Compound; System; Functional; Remark; Energy of the highest occupied state measured from the wurtzite film's, with the anions as the common reference [eV]; Conduction band minimum relative to that of the wurtzite film, aligned at the anions [eV]
oxygen-substituted layered hexagonal Al0.75Sc0.25N, held flat, with O on 6.25% of anion sites and charge-compensating vacancies on 2.08% of cation sites; clamped to the wurtzite phase's (0001) plane at +1% biaxial strain, one quasi-random Al35Sc12N45O3 cell; HSE06 on r²SCAN+rVV10 geometries; not checked against measurements; 1.12; -0.34
layered hexagonal (held flat) GaN with Ca on 16.7% of the cation sites and Zr on 16.7% of the cation sites; clamped to the wurtzite phase's (0001) plane at +2% biaxial strain, one quasi-random Ga32Ca8Zr8N48 cell; HSE06 on r²SCAN+rVV10 geometries; not checked against measurements; 0.20; 0.09
Ca-Zr co-doped h-BN-like AlN (8.33% Ca, 8.33% Zr of cation sites), constrained to be planar; clamped to the wurtzite phase's (0001) plane at +2% biaxial strain, one quasi-random Al40Ca4Zr4N48 cell; HSE06 on r²SCAN+rVV10 geometries; not checked against measurements; 0.78; -0.03
Ca-Ti co-doped h-BN-like GaN (8.33% Ca, 8.33% Ti of cation sites), constrained to be planar; clamped to the wurtzite phase's (0001) plane at -2% biaxial strain, one quasi-random Ga40Ca4Ti4N48 cell; HSE06 on r²SCAN+rVV10 geometries; not checked against measurements; 0.05; 0.01